Computed values

| crystal | space group | theory | E_form [eV per atom] |
|---|---|---|---|
| Zr6ON | R32 | PBEsol | -1.25 |